{"compound": "triclinic InZnLiSe3", "space_group": "P1", "method": "DFT-PBEsol", "maximum zone-centre vibrational frequency of the computational cell [cm-1]": 387.2}
{"compound": "tetragonal TaAlO4", "space_group": "I4_1md", "method": "DFT-PBEsol", "maximum zone-centre vibrational frequency of the computational cell [cm-1]": 871.2}
{"compound": "monoclinic AuYSO", "space_group": "Cm", "method": "DFT-PBEsol", "maximum zone-centre vibrational frequency of the computational cell [cm-1]": 538.4}
{"compound": "triclinic SrBaB2S5", "space_group": "P1", "method": "DFT (r2SCAN)", "maximum zone-centre vibrational frequency of the computational cell [cm-1]": 923.7, "mixing energy relative to Sr2B2S5 and Ba2B2S5 in the P1 structure [meV atom⁻¹]": 17.22}
{"compound": "cubic InLuRb2I6", "space_group": "Fm-3m", "method": "PET-MAD-S 1.6 (machine-learned potential)", "maximum zone-centre vibrational frequency of the computational cell [cm-1]": 128.5}
{"compound": "zinc-blende GaN", "space_group": "F-43m", "method": "DFT-PBEsol", "maximum zone-centre vibrational frequency of the computational cell [cm-1]": 534.3}
{"compound": "CdSe", "space_group": "Fm-3m", "method": "PET-OMat-S (machine-learned potential)", "maximum zone-centre vibrational frequency of the computational cell [cm-1]": 146.5}
{"compound": "tetragonal Lu2AsPO8", "space_group": "I-4m2", "method": "DFT (LDA)", "maximum zone-centre vibrational frequency of the computational cell [cm-1]": 1053, "mixing energy relative to LuPO4 and LuAsO4 in the I41/amd structure [meV atom⁻¹]": 6.889}
{"compound": "cubic Ta2LiKO6", "space_group": "Fm-3m", "method": "r²SCAN+D3(BJ)", "maximum zone-centre vibrational frequency of the computational cell [cm-1]": 976.0}
{"compound": "monoclinic Sb2S2Te", "space_group": "Cm", "method": "rVV10", "maximum zone-centre vibrational frequency of the computational cell [cm-1]": 234.2}
{"compound": "rock-salt ZnO", "method": "rVV10", "maximum zone-centre vibrational frequency of the computational cell [cm-1]": 454.3}
{"compound": "rock-salt MgSe", "space_group": "Fm-3m", "method": "rVV10", "maximum zone-centre vibrational frequency of the computational cell [cm-1]": 311.3}